{"formula": "CSnPb2", "sg": "Pmn21", "xc": "OFR2", "density of electronic states g(E) within roughly 0.4 eV on either side of the Fermi level [states/eV per atom]": 0.425}
{"formula": "BaPt2Al2", "sg": "No. 67", "case": "substitutional Zn impurity at the Al site (4-fold site), 1 in 12", "xc": "r²SCAN", "density of electronic states g(E) within roughly 0.4 eV on either side of the Fermi level [states/eV per atom]": 0.510}
{"formula": "NbVMo8Si6", "sg": "No. 5", "xc": "optB86b-vdW", "density of electronic states g(E) within roughly 0.4 eV on either side of the Fermi level [states/eV per atom]": 0.646}
{"formula": "PdTe2", "sg": "P-3m1", "case": "Al substituting for Pd, 1 in 9", "xc": "rev-vdW-DF2", "density of electronic states g(E) within roughly 0.4 eV on either side of the Fermi level [states/eV per atom]": 0.475}
{"formula": "SnSi8C", "sg": "No. 8", "case": "neutral Si vacancy (site 1 of 8), 30-atom cell", "xc": "mBEEF", "density of electronic states g(E) within roughly 0.4 eV on either side of the Fermi level [states/eV per atom]": 0.288}
{"formula": "Ta3Ni", "sg": "No. 223", "case": "substitutional Au impurity at the Ni site, 1 in 8", "xc": "r²SCAN", "density of electronic states g(E) within roughly 0.4 eV on either side of the Fermi level [states/eV per atom]": 1.012}
{"formula": "Ca6NiAs2", "sg": "No. 189", "case": "neutral As vacancy, 27-atom cell", "xc": "r²SCAN", "density of electronic states g(E) within roughly 0.4 eV on either side of the Fermi level [states/eV per atom]": 0.468}
{"formula": "La2Ru3Ni", "sg": "R-3m", "xc": "OFR2", "density of electronic states g(E) within roughly 0.4 eV on either side of the Fermi level [states/eV per atom]": 0.931}
{"formula": "HfCoSi", "sg": "Pnma", "case": "Al substituting for Co, 1 in 8", "xc": "r²SCAN", "density of electronic states g(E) within roughly 0.4 eV on either side of the Fermi level [states/eV per atom]": 0.585}
{"formula": "Nb4MoCN4", "sg": "No. 156", "case": "neutral Nb vacancy (site 4 of 4), 40-atom cell", "xc": "DFT-LDA", "density of electronic states g(E) within roughly 0.4 eV on either side of the Fermi level [states/eV per atom]": 0.295}
{"formula": "pentavanadium octasulfide", "sg": "No. 12", "case": "substitutional Lu impurity at the vanadium site (site 3 of 3), 1 in 10", "xc": "r2SCAN+rVV10", "density of electronic states g(E) within roughly 0.4 eV on either side of the Fermi level [states/eV per atom]": 0.402, "spin polarisation of the electronic states near the Fermi level [%]": 95.69, "net spin magnetization integrated over the cell [Bohr magnetons]": 16, "largest single-site spin moment (m_max) [Bohr magnetons]": 1.980}
{"formula": "B2 IrAl", "case": "substitutional vanadium impurity at the Ir site, 1 in 16", "xc": "MS-B86bl", "density of electronic states g(E) within roughly 0.4 eV on either side of the Fermi level [states/eV per atom]": 0.221, "spin polarisation of the electronic states near the Fermi level [%]": -7.83, "net spin magnetization integrated over the cell [Bohr magnetons]": 2.99, "largest single-site spin moment (m_max) [Bohr magnetons]": 2.219}
{"formula": "Zr2Ir3PtSi4", "sg": "P-4m2", "case": "neutral Zr-on-Ir antisite (4-fold site), 40-atom cell", "xc": "HSE", "density of electronic states g(E) within roughly 0.4 eV on either side of the Fermi level [states/eV per atom]": 0.258}
{"formula": "PdRh2S4", "sg": "No. 141", "xc": "HSE", "density of electronic states g(E) within roughly 0.4 eV on either side of the Fermi level [states/eV per atom]": 0.455}
{"formula": "BiSb2GaTe6", "sg": "Cm", "xc": "vdW-DF2", "remark": "doubtful: the average over energy may be far from the value at the Fermi level itself, and can even change the other way", "density of electronic states g(E) within roughly 0.4 eV on either side of the Fermi level [states/eV per atom]": 0.357}
{"formula": "Ti5Hf2C2N5", "sg": "No. 2", "case": "substitutional S impurity at the N site (next to 6 Ti), 1 in 10", "xc": "HSE", "density of electronic states g(E) within roughly 0.4 eV on either side of the Fermi level [states/eV per atom]": 0.255}
{"formula": "LaAg3In2", "sg": "No. 194", "case": "neutral In-on-Ag antisite (11-fold site), 36-atom cell", "xc": "r²SCAN", "density of electronic states g(E) within roughly 0.4 eV on either side of the Fermi level [states/eV per atom]": 0.382}
{"formula": "Ir2CoAl4", "sg": "No. 166", "case": "neutral Ir-on-Al antisite (13-fold site), 28-atom cell", "xc": "r2SCAN+rVV10", "density of electronic states g(E) within roughly 0.4 eV on either side of the Fermi level [states/eV per atom]": 0.540}
{"formula": "BaPt2Cd4", "sg": "No. 136", "case": "substitutional Mg impurity at the Cd site, 1 in 16", "xc": "HSE", "density of electronic states g(E) within roughly 0.4 eV on either side of the Fermi level [states/eV per atom]": 0.289}
{"formula": "Hf3Zr4TiN8", "sg": "No. 8", "case": "neutral Hf vacancy (site 3 of 3), 48-atom cell", "xc": "GGA-PBEsol", "density of electronic states g(E) within roughly 0.4 eV on either side of the Fermi level [states/eV per atom]": 0.297}
{"formula": "YPd7", "sg": "No. 225", "xc": "r²SCAN", "remark": "doubtful", "density of electronic states g(E) within roughly 0.4 eV on either side of the Fermi level [states/eV per atom]": 1.029}
{"formula": "Ta5MoN6", "sg": "No. 157", "xc": "BEEF-vdW", "density of electronic states g(E) within roughly 0.4 eV on either side of the Fermi level [states/eV per atom]": 0.322}
{"formula": "Ta4InC2As", "sg": "No. 187", "case": "neutral In vacancy, 32-atom cell", "xc": "r2SCAN+SOC", "density of electronic states g(E) within roughly 0.4 eV on either side of the Fermi level [states/eV per atom]": 0.347}
{"formula": "Ta4V2C3", "sg": "No. 156", "case": "substitutional Nb impurity at the Ta site (site 3 of 4), 1 in 16", "xc": "r2SCAN+rVV10", "density of electronic states g(E) within roughly 0.4 eV on either side of the Fermi level [states/eV per atom]": 0.367}
{"formula": "TiWMo2Co12", "sg": "No. 187", "xc": "optB88-vdW", "density of electronic states g(E) within roughly 0.4 eV on either side of the Fermi level [states/eV per atom]": 0.957}
{"formula": "Ti2IrRh9", "sg": "No. 123", "case": "neutral Rh vacancy (site 2 of 4), 48-atom cell", "xc": "r2SCAN+SOC", "density of electronic states g(E) within roughly 0.4 eV on either side of the Fermi level [states/eV per atom]": 0.907}
{"formula": "Sr3ScTa2O9", "sg": "No. 164", "case": "substitutional K impurity at the Sr site (site 2 of 2), 1 in 6", "xc": "N12", "density of electronic states g(E) within roughly 0.4 eV on either side of the Fermi level [states/eV per atom]": 0.153}
{"formula": "Ir2NiCu2Al3", "sg": "No. 35", "xc": "TM", "density of electronic states g(E) within roughly 0.4 eV on either side of the Fermi level [states/eV per atom]": 0.526}
{"formula": "HfNi2Si2", "sg": "No. 129", "case": "substitutional Zr impurity at the Hf site, 1 in 8", "xc": "r²SCAN", "density of electronic states g(E) within roughly 0.4 eV on either side of the Fermi level [states/eV per atom]": 0.428}
{"formula": "TaV2Fe3", "sg": "P4/mmm", "case": "neutral V vacancy, 24-atom cell", "xc": "r²SCAN", "remark": "doubtful", "density of electronic states g(E) within roughly 0.4 eV on either side of the Fermi level [states/eV per atom]": 0.749}
{"formula": "TaWMo5", "sg": "No. 107", "case": "neutral Mo vacancy (site 5 of 5), 35-atom cell", "xc": "GGA-PBEsol", "density of electronic states g(E) within roughly 0.4 eV on either side of the Fermi level [states/eV per atom]": 0.594}
{"formula": "Sr3TiAl2O9", "sg": "No. 164", "case": "neutral Sr vacancy (site 2 of 2), 45-atom cell", "xc": "GGA-PBEsol", "density of electronic states g(E) within roughly 0.4 eV on either side of the Fermi level [states/eV per atom]": 0.686}